Calculated properties

According to r2SCAN meta-GGA, Mo1 Ni2 Rh1 (Pmm2, No. 25) has a 400–700 nm absorption cross section per volume of a sphere in water in the small-particle limit of 6.5 μm²/μm³ and a 700–1350 nm absorption cross section per volume of a sphere in water in the small-particle limit of 2.6 μm²/μm³.
At the r2SCAN meta-GGA level, Ca2 Ga1 In8 (P4/mmm, No. 123) shows a 400–700 nm absorption cross section per volume of a sphere in water in the small-particle limit of 10 μm²/μm³ and a 700–1350 nm absorption cross section per volume of a sphere in water in the small-particle limit of 2.1 μm²/μm³.
According to r2SCAN meta-GGA, Au2 In5 Sr4 (P2/m, No. 10) has a 400–700 nm absorption cross section per volume of a sphere in water in the small-particle limit of 30 μm²/μm³ and a 700–1350 nm absorption cross section per volume of a sphere in water in the small-particle limit of 4.5 μm²/μm³.
At the r2SCAN meta-GGA level, B2 Ru5 Ti1 W2 (P4/mbm, No. 127) shows a 400–700 nm absorption cross section per volume of a sphere in water in the small-particle limit of 5.9 μm²/μm³ and a 700–1350 nm absorption cross section per volume of a sphere in water in the small-particle limit of 2.3 μm²/μm³.
According to r2SCAN meta-GGA, Sc3PdGa3Ge2 (P-62m) has a 400–700 nm absorption cross section per volume of a sphere in water in the small-particle limit of 11 μm²/μm³ and a 700–1350 nm absorption cross section per volume of a sphere in water in the small-particle limit of 4.4 μm²/μm³.
According to r2SCAN meta-GGA, Heusler Au2ZrIn has a 400–700 nm absorption cross section per volume of a sphere in water in the small-particle limit of 15 μm²/μm³ and a 700–1350 nm absorption cross section per volume of a sphere in water in the small-particle limit of 4.3 μm²/μm³.
According to r2SCAN meta-GGA, Pt2 Rh7 (P-31m, No. 162) has a 400–700 nm absorption cross section per volume of a sphere in water in the small-particle limit of 6.8 μm²/μm³ and a 700–1350 nm absorption cross section per volume of a sphere in water in the small-particle limit of 1.4 μm²/μm³.
According to r2SCAN meta-GGA, Ag1 Au4 Ta1 (P4/mmm, No. 123) has a 400–700 nm absorption cross section per volume of a sphere in water in the small-particle limit of 21 μm²/μm³ and a 700–1350 nm absorption cross section per volume of a sphere in water in the small-particle limit of 3.2 μm²/μm³.